| Formula | Symmetry | System | Theory | Remark | Result |
|---|---|---|---|---|---|
| zinc oxide (ZnO) | - | F–Sn complex (F_{O}–Sn_{Zn}), charge +1, atom: F with 3 Zn at 2.06 Å and 2 O at 2.64 to 2.65 Å, part of the defect | r²SCAN | - | ground-state partial charge on fluorine from Bader analysis -0.82 e |
| Si(111), with one H on each top Si atom | - | F atom (bonded to Si of the surface; one of 2 alike) of reacted F2 (split into 2 × F (on Si)), coverage 0.87 per nm² | r2SCAN on r2SCAN+rVV10 geometries | other products may be lower | initial-state Bader charge of F (no core hole) -0.85 e; atoms-in-molecules (AIM) charge on F with the core vacancy present and its charge counted -0.05 e; extra electrons in the adsorbate's Bader volumes with the core hole relative to the ground state (overestimate of charge transfer) 0.18; full span of initial-state F 1s XPS shifts within the set of like atoms (highest − lowest) 0.21 eV |
| hydroxyl-terminated α-Al2O3(0001) at a bridging OH coverage of 15.3 nm⁻² | - | F atom (in C2F3O2; bonded to C; accepting an H bond from O; one of 3 alike) of the adsorbed product of the step OH* + CF3COOH → O2CCF3* + H2O, areal coverage of 0.73 per square nanometer | r2SCAN on r2SCAN+rVV10 geometries | the product may have lower forms | initial-state Bader charge of F (no core hole) -0.67 e; atoms-in-molecules (AIM) charge on F with the core vacancy present and its charge counted 0.06 e; extra electrons in the adsorbate's Bader volumes with the core hole relative to the ground state (overestimate of charge transfer) 0.08; full span of initial-state F 1s XPS shifts within the set of like atoms (highest − lowest) 0.25 eV |
| uncovered (111) face of copper | - | F atom (bonded to 2 Cu of the surface) of intact adsorbed IF5, areal coverage of 1.14 per square nanometer | r2SCAN on r2SCAN+rVV10 geometries | partly dissociated, with a bond stretched by over 18% | initial-state Bader charge of F (no core hole) -0.71 e; atoms-in-molecules (AIM) charge on F with the core vacancy present and its charge counted -0.07 e; extra electrons in the adsorbate's Bader volumes with the core hole relative to the ground state (overestimate of charge transfer) 0.51 |
| monoclinic zirconia | P2_1/c, #14 | Al–F complex (Al_{Zr}–F_{i}), charge -2, on the O site with 3 Zr at 2.05 to 2.16 Å, atom: F with 3 Zr at 2.16 to 2.45 Å, 7 O at 2.39 to 2.77 Å and 1 Al at 2.74 Å, part of the defect | r²SCAN | - | ground-state partial charge on fluorine from Bader analysis -0.80 e |
| uncovered (0001) face of ruthenium | - | F atom (bonded to C) of intact adsorbed CF, areal coverage of 0.99 per square nanometer | r2SCAN on r2SCAN+rVV10 geometries | - | initial-state Bader charge of F (no core hole) -0.65 e; atoms-in-molecules (AIM) charge on F with the core vacancy present and its charge counted 0.00 e; extra electrons in the adsorbate's Bader volumes with the core hole relative to the ground state (overestimate of charge transfer) 0.77 |
| bare RuAl(110) | - | F atom (bonded to Mo, and to Ru of the surface) of intact adsorbed MoF6, coverage 1.00 per nm² | r2SCAN on r2SCAN+rVV10 geometries | partly dissociated, with a bond stretched by over 18%; at best metastable, as a reacted form is lower | initial-state Bader charge of F (no core hole) -0.61 e; atoms-in-molecules (AIM) charge on F with the core vacancy present and its charge counted -0.01 e; extra electrons in the adsorbate's Bader volumes with the core hole relative to the ground state (overestimate of charge transfer) 0.66 |
| bixbyite In2O3 | Ia-3 | F on O's site next to Mg on In's site, charge 0, on the In site with 6 O at 2.18 Å, atom: F with 1 Mg at 2.17 Å, 3 In at 2.23 to 2.40 Å and 3 O at 2.71 to 2.78 Å, part of the defect | r²SCAN | - | ground-state partial charge on fluorine from Bader analysis -0.83 e |
| dehydrated a-SiO2 (strained, exposed Si sites, 1.4 free OH nm⁻²) | - | F atom (bonded to Xe, and to Si of the surface) of intact adsorbed XeF2, areal coverage of 0.69 per square nanometer | r2SCAN on r2SCAN+rVV10 geometries | one small patch, and a learned potential made the glass; the surface is metastable, as it has a lower form; at best metastable, as a reacted form is lower; less sure, as electrons probably drifted into a level that the hole pulls down | atoms-in-molecules (AIM) charge on F with the core vacancy present and its charge counted -0.04 e; extra electrons in the adsorbate's Bader volumes with the core hole relative to the ground state (overestimate of charge transfer) 0.29 |
| amorphous Si3N4 with 4.3 F and 4.3 NH per nm² | - | surface F atom (bonded to Si; 0.9 Å below the surface's top heavy atom; one of 5 alike) | r2SCAN on r2SCAN+rVV10 geometries | one small patch, and a learned potential made the glass; the surface is metastable, as it has a lower form | initial-state Bader charge of F (no core hole) -0.85 e; atoms-in-molecules (AIM) charge on F with the core vacancy present and its charge counted -0.03 e; full span of initial-state F 1s XPS shifts within the set of like atoms (highest − lowest) 0.55 eV |
| monoclinic HfO2(-111) fluorinated to 18.3 F atoms/nm² | - | surface F atom (bonded to Hf, and to Al of the adsorbate; 0.4 Å below the adsorbate-free surface's top heavy atom) beside reacted AlMe3 (split into CH3Al (on F) and C2H6 (with no bond to the surface)), areal coverage of 0.76 per square nanometer | r2SCAN on r2SCAN+rVV10 geometries | the surface is metastable, as it has a lower form; other products may be lower | initial-state Bader charge of F (no core hole) -0.84 e |
| additional F atom in a-TiN | - | in one simulation cell, at the energetically most favorable site, 2.06, 2.12 and 2.20 Å from neighboring Ti atoms | r²SCAN | a learned potential made the glass | q_Bader(F) -0.82 e; approximate partial molar volume of fluorine (per atom) 5.3 Å³; maximum host-atom displacement d_max (found for titanium) 1.15 angstrom |
| AlN(0001) with 3/4 ML of F (1 ML = one per top-layer Al atom) | - | surface F atom (bonded to 2 Al; 0.5 Å below the surface's top heavy atom; one of 6 alike) | r2SCAN on r2SCAN+rVV10 geometries | the slab has an unscreened polarization field | initial-state Bader charge of F (no core hole) -0.90 e; atoms-in-molecules (AIM) charge on F with the core vacancy present and its charge counted -0.07 e |
| TiN(111) covered by 2/3 ML O + 1/3 ML OH, both on the N sites that continue the bulk lattice | - | F atom (in C4HF5, which has no bond to the surface; bonded to C; F-C 1.32 Å; one of 4 alike) of reacted hexafluorobutadiene (split into C4HF5 (with H from the slab, with no bond to the surface) and HF (with H from the slab, with no bond to the surface)), areal coverage of 1.08 per square nanometer | r2SCAN on r2SCAN+rVV10 geometries | an idealized termination; other products may be lower | initial-state Bader charge of F (no core hole) -0.67 e; atoms-in-molecules (AIM) charge on F with the core vacancy present and its charge counted 0.06 e; extra electrons in the adsorbate's Bader volumes with the core hole relative to the ground state (overestimate of charge transfer) 0.31; full span of initial-state F 1s XPS shifts within the set of like atoms (highest − lowest) 0.56 eV |
| clean Ge(100)-p(2×2) surface with asymmetric dimers | - | F atom (bonded to Ge of the surface; F-surface Ge 1.77 Å) of reacted XeF2 (split into Xe (with no bond to the surface) and 2 × F (on Ge)), areal coverage of 0.78 per square nanometer | r2SCAN on r2SCAN+rVV10 geometries | other products may be lower | initial-state Bader charge of F (no core hole) -0.72 e; atoms-in-molecules (AIM) charge on F with the core vacancy present and its charge counted 0.00 e; extra electrons in the adsorbate's Bader volumes with the core hole relative to the ground state (overestimate of charge transfer) 0.24 |
| wurtzite GaN | P63mc | F on N's site next to Sn on Ga's site, charge +1, atom: F with 3 Ga at 2.01 to 2.08 Å and 2 N at 2.56 Å, part of the defect | r²SCAN | - | ground-state partial charge on fluorine from Bader analysis -0.85 e |
| alpha-calcium fluoride | - | vacancy–H complex (Vac_{Ca}–H_{i}), charge state -1 | r²SCAN | - | mean Bader charge per atom for 2 F atoms lying 3.8 Å from the defect center -0.85 e; mean Bader charge per atom for 2 F atoms lying 3.9 Å from the defect center -0.85 e; atoms-in-molecules (AIM) charge of one calcium atom 4.6 Å from the defect's center 1.69 e |
| additional F atom in a-Ti42Si8N50 | - | single cell, lowest-energy site, Ti neighbors at 2.08, 2.30, 2.31 and 2.52 Å | r²SCAN | a learned potential made the glass | q_Bader(F) -0.83 e; approximate partial molar volume of fluorine (per atom) -0.3 Å³; maximum host-atom displacement d_max (found for nitrogen) 0.11 angstrom |
| TiAlN2 | I41/amd | interstitial F, most stable site, F takes a site of N and pushes that atom out, F next to 2 Al and 3 Ti and 1 N, host N displaced off the lattice sites | r²SCAN | - | F Bader charge -0.92 e; Bader atomic volume of fluorine 9.4 Å³ |
| (2×2)-O_fcc/Ir(111) at θ_O = 0.25 | - | F atom (bonded to C) of intact adsorbed CF, areal coverage of 0.98 per square nanometer | r2SCAN on r2SCAN+rVV10 geometries | at best metastable, as a reacted form is lower; a bond of the surface opens | initial-state Bader charge of F (no core hole) -0.65 e; atoms-in-molecules (AIM) charge on F with the core vacancy present and its charge counted 0.03 e; extra electrons in the adsorbate's Bader volumes with the core hole relative to the ground state (overestimate of charge transfer) 0.63 |
| additional F atom in a-Ru50Ta50 | - | in one cell, at the most stable site, with nearby atoms Ta 2.15, Ta 2.16, Ru 2.28, Ta 2.28, Ta 2.68 Å away | r²SCAN | a learned potential made the glass | q_Bader(F) -0.83 e; approximate partial molar volume of fluorine (per atom) 9.5 Å³; maximum host-atom displacement d_max (found for tantalum) 0.35 angstrom |
| bare, unpassivated amorphous InGaZnO4 | - | F atom (bonded to Zn and Ga of the surface) of reacted CF2 (split into CF (on Ga and O) and F (on Ga and Zn)), areal coverage of 0.86 per square nanometer | r2SCAN on r2SCAN+rVV10 geometries | one small patch, and a learned potential made the glass; other products may be lower | initial-state Bader charge of F (no core hole) -0.78 e; atoms-in-molecules (AIM) charge on F with the core vacancy present and its charge counted -0.03 e; extra electrons in the adsorbate's Bader volumes with the core hole relative to the ground state (overestimate of charge transfer) 0.22 |
| uncovered (110) face of molybdenum | - | F atom (bonded to 2 Mo of the surface) of the adsorbed product of the step WF5* → WF4* + F* (earlier: WF6 dissociates at its bond to F), areal coverage of 0.89 per square nanometer | r2SCAN on r2SCAN+rVV10 geometries | the product may have lower forms | initial-state Bader charge of F (no core hole) -0.73 e; atoms-in-molecules (AIM) charge on F with the core vacancy present and its charge counted -0.07 e; extra electrons in the adsorbate's Bader volumes with the core hole relative to the ground state (overestimate of charge transfer) 0.38 |
| bare NiAl(110) surface | - | F atom (bonded to Al of the surface) of reacted NF3 (split into N (on Al and Ni) and 3 × F (on Al)), areal coverage of 1.08 per square nanometer | r2SCAN on r2SCAN+rVV10 geometries | other products may be lower | initial-state Bader charge of F (no core hole) -0.87 e; atoms-in-molecules (AIM) charge on F with the core vacancy present and its charge counted -0.06 e; extra electrons in the adsorbate's Bader volumes with the core hole relative to the ground state (overestimate of charge transfer) 0.28 |
| uncovered (110) face of tungsten | - | F atom (in F3Si; bonded to Si, and to W of the surface; one of 2 alike) of reacted SiF4 (split into F3Si (on W) and F (on W)), areal coverage of 0.88 per square nanometer | r2SCAN on r2SCAN+rVV10 geometries | other products may be lower | initial-state Bader charge of F (no core hole) -0.86 e; atoms-in-molecules (AIM) charge on F with the core vacancy present and its charge counted -0.10 e; extra electrons in the adsorbate's Bader volumes with the core hole relative to the ground state (overestimate of charge transfer) 0.53 |
| scandium trialuminide (Al3Sc) | Pm-3m, #221 | one F atom captured by the Sc monovacancy, F adjacent to 3 Al | r²SCAN | - | F Bader charge -1.07 e; Bader atomic volume of fluorine 11.9 Å³ |
| gaseous hexafluoroethane (C2F6) | - | F atom (bonded to C; one of 6 alike), one molecule in free space | r2SCAN on r2SCAN+rVV10 geometries | - | initial-state Bader charge of F (no core hole) -0.65 e; atoms-in-molecules (AIM) charge on F with the core vacancy present and its charge counted 0.09 e |
| disilicon dinitride oxide (Si2N2O) | Cmc2_1, #36 | B–F complex (B_{Si}–F_{O}), charge 0, atom: F with 1 Si at 1.61 Å, part of the defect | r²SCAN | - | ground-state partial charge on fluorine from Bader analysis -0.87 e |
| clean Si-Co-Si trilayer-terminated CoSi2(111) | - | F atom (in C2F3O; bonded to C; one of 3 alike) of reacted CF3COOH (split into OH (on Co and Si) and C2F3O (on Co and Si)), areal coverage of 0.91 per square nanometer | r2SCAN on r2SCAN+rVV10 geometries | other products may be lower | initial-state Bader charge of F (no core hole) -0.66 e; atoms-in-molecules (AIM) charge on F with the core vacancy present and its charge counted 0.04 e; extra electrons in the adsorbate's Bader volumes with the core hole relative to the ground state (overestimate of charge transfer) 0.58; full span of initial-state F 1s XPS shifts within the set of like atoms (highest − lowest) 0.15 eV |
| additional F atom in a-Ti35Si22N43 | - | in one cell, at the most stable site, with nearby atoms Ti 2.02, Ti 2.02, N 2.59 Å away | r²SCAN | a learned potential made the glass | q_Bader(F) -0.79 e; approximate partial molar volume of fluorine (per atom) 4.3 Å³; change in the cell's magnetic moment on adding F -2.04 μB; maximum host-atom displacement d_max (found for nitrogen) 0.35 angstrom |
| AlSc | Pm-3m, #221 | one F atom captured by the Al monovacancy, F adjacent to 1 Al and 4 Sc | r²SCAN | - | F Bader charge -0.98 e; Bader atomic volume of fluorine 11.7 Å³ |
| bare Rh(111) | - | F atom (in F3S; bonded to S; one of 3 alike) of reacted SF6 (split into F3S (on Rh) and 3 × F (on Rh)), coverage 1.01 per nm² | r2SCAN on r2SCAN+rVV10 geometries | other products may be lower | initial-state Bader charge of F (no core hole) -0.67 e; atoms-in-molecules (AIM) charge on F with the core vacancy present and its charge counted 0.01 e; extra electrons in the adsorbate's Bader volumes with the core hole relative to the ground state (overestimate of charge transfer) 0.59; full span of initial-state F 1s XPS shifts within the set of like atoms (highest − lowest) 0.10 eV |